{"compound": "BaSr3Te2Br4", "space_group": "Pm", "method": "r2SCAN+D3(BJ)", "mean distance from Sr to its 6 nearest neighbours [Å]": 3.206, "mean distance from Ba to its 6 nearest neighbours [Å]": 3.336}
{"compound": "BaSrTeBr2", "space_group": "P2/m", "method": "r2SCAN+D3(BJ)", "mean distance from Sr to its 6 nearest neighbours [Å]": 3.211, "mean distance from Ba to its 6 nearest neighbours [Å]": 3.352}